PdAu₈Zn₆ intermetallic (R3̄, #148) was studied in r²SCAN, where its a equals 7.466 Å, its unit-cell parameter c equals 15.95 Å, its mass density equals 13.42 g/cm³, its ⟨d_NN⟩ equals 2.608 Å and its shortest interatomic distance d_min equals 2.601 Å.
the cadmium zinc telluride Cd₃ZnTe₄ (Pmc2₁, #26) was studied in HSE06, where its a equals 4.554 Å, its b equals 15.82 Å, its unit-cell parameter c equals 7.480 Å, its mass density equals 5.626 g/cm³, its ⟨d_NN⟩ equals 2.754 Å and its shortest interatomic distance d_min equals 2.663 Å.
Substitutional Cl on the Br site (site 1 of 3) in K₂TeBr₆ (potassium hexabromotellurate) (P2₁/c, #14) (doped with 8.33% chlorine) was studied in HSE06, where its a equals 7.602 Å, its b equals 8.070 Å, its unit-cell parameter c equals 13.00 Å, its mean distance between the dopant and the closest atom equals 2.551 Å and its relative change in volume per atom equals -0.864 %.
A film with its surfaces parallel to the (110) planes of Ca₅PdAu₄ intermetallic (around 8 Å in thickness) was studied in PBEsol, where its a equals 5.013 Å, its b equals 17.76 Å, its ⟨d_NN⟩ equals 2.986 Å and its height difference Δz between the highest and lowest atoms equals 5.045 Å.
Within r²SCAN, CrO2 (Pnma) is found to have an a of 9.203 Å, a b of 2.915 Å and a unit-cell parameter c of 4.656 Å.
Within r²SCAN, the zirconium oxide Zr₃O (P3̄1c, #163) is found to have an a of 5.676 Å, a unit-cell parameter c of 10.34 Å, a mass density of 6.670 g/cm³, a ⟨d_NN⟩ of 2.298 Å and an average distance d_avg from O to the 6 nearest atoms of 2.300 Å.
Fe substituting for Rh in BaRhZn2 (R3m) (1 in 8) was studied in r²SCAN, where its a equals 4.395 Å, its unit-cell parameter c equals 16.99 Å, its average distance from the dopant site to its 6 nearest neighbors equals 2.561 Å and its relative change in volume per atom equals 0.252 %.
F substituting for O (3-fold site) in CaH2PbO2Br2 (Cm) (1 in 8) was studied in r²SCAN, where its a equals 12.05 Å, its b equals 3.937 Å, its unit-cell parameter c equals 7.282 Å, its mean distance between the dopant and the closest atom equals 1.000 Å and its relative change in volume per atom equals 2.874 %.
La2Ir4ZnGe3 (P-4m2) was studied in r²SCAN, where its a equals 4.245 Å and its unit-cell parameter c equals 10.34 Å.
Nb4Al2CN (P-3m1) was studied in r²SCAN, where its a equals 3.042 Å and its unit-cell parameter c equals 14.20 Å.
Substitutional Sr on the La site in a sheet of lanthanum thallium iodide LaTlI (sublattice concentration 1/8) was studied in r²SCAN, where its a equals 4.756 Å, its height difference Δz between the highest and lowest atoms equals 8.306 Å and its per-atom area change ΔA/A_0 equals 0.773 %.
the nickel gold tin antimonide Ni₂AuSn₂Sb₂ (R3̄m, #166) was studied in r²SCAN, where its a equals 4.303 Å, its unit-cell parameter c equals 26.51 Å, its mass density equals 9.319 g/cm³, its ⟨d_NN⟩ equals 2.670 Å and its shortest interatomic distance d_min equals 2.592 Å.
Substitutional Mn on the Ni site in W₆PtNi intermetallic (P4/mmm, #123) (sublattice concentration 1/4) was studied in r²SCAN, where its a equals 3.954 Å, its unit-cell parameter c equals 7.775 Å, its average distance from the dopant site to its 12 nearest neighbors equals 2.783 Å and its relative change in volume per atom equals 0.732 %.
Within r²SCAN, Au substituting for Sn in RuSn2 (I4/mcm) (1 in 16) is found to have an a of 6.353 Å, a unit-cell parameter c of 5.792 Å, an average distance from the dopant site to its 15 nearest neighbors of 3.214 Å and a relative change in volume per atom of -0.517 %.
Within r²SCAN, substitutional Bi on the Sn site in SnGe₂Si₉ (Cm, #8) (sublattice concentration 1/4) is found to have an a of 17.19 Å, a b of 3.938 Å, a unit-cell parameter c of 7.888 Å, an average distance from the dopant site to its 4 nearest neighbors of 2.645 Å and a relative change in volume per atom of 0.235 %.
Within r²SCAN, NbMo6 (R-3) is found to have an a of 11.86 Å, a unit-cell parameter c of 2.746 Å, a mass density of 9.958 g/cm³, a ⟨d_NN⟩ of 2.721 Å and a shortest interatomic distance d_min of 2.716 Å.